DFT results

Crystal, Space group, System, Method, Remark, Formation energy [eV]
RbAg2PS2Se2, "C2, no. 5", "neutral Se-on-S antisite (Se_S), 32-atom simulation cell, with respect to the elemental phases", PET-OMat-S+D3(BJ) (machine-learned potential), -, 0.44
RbAlSbH, "R3m, no. 160", "neutral H vacancy (V_H), 32-atom simulation cell, with respect to the elemental phases", r2SCAN+D3(BJ)-ATM, -, 1.14
YZrZn4, "F-43m, no. 216", "neutral Y vacancy (V_Y), 24-atom simulation cell, with respect to the elemental phases", PBEsol, -, 2.01
Ca2LaTaN4, "Pmn2_1, no. 31", "neutral N vacancy (V_N) (site 2 of 3), 32-atom simulation cell, with respect to the elemental phases", PBEsol, -, 3.71
MnRhAsO, "P4/nmm, no. 129", "neutral Mn vacancy (V_Mn), 32-atom simulation cell, with respect to the elemental phases", BEEF-vdW, doubtful: it includes the strain energy of another functional's geometry, 0.24
RbKCd2As2, P4mm, "neutral K vacancy, 24-atom cell, from the pure elements", HSE06, doubtful: it includes the strain energy of another functional's geometry, 1.74
Y3Pt2Ni, "P2_1/m, no. 11", "neutral Y vacancy (V_Y) (next to 2 Ni and 5 Pt), 24-atom simulation cell, with respect to the elemental phases", HSE06, doubtful: it includes the strain energy of another functional's geometry, 3.78
Mo2Re2S5Te3, Pm, "neutral Te vacancy (site 1 of 3), 48-atom cell, from the pure elements", rVV10, -, 0.96
Zn6S3Se2Te, "Cm, no. 8", "neutral Zn vacancy (V_Zn) (next to 1 S, 1 Se and 2 Te), 36-atom simulation cell, with respect to the elemental phases", HSE06, -, 2.56
Nb2Ru3Ni3Al4, "P1, no. 1", "neutral Ni-on-Ru antisite (Ni_Ru) (site 2 of 3), 36-atom simulation cell, with respect to the elemental phases", PET-OMat-S (machine-learned potential), -, 0.57
Cs2AcLaS4, "P2/m, no. 10", "neutral La-on-Ac antisite (La_Ac), 32-atom simulation cell, with respect to the elemental phases", PBEsol, -, -0.06
PtPd3Se8, "C2/m, no. 12", "neutral Pd vacancy (V_Pd) (site 1 of 2), 36-atom simulation cell, with respect to the elemental phases", r2SCAN+rVV10, -, 2.19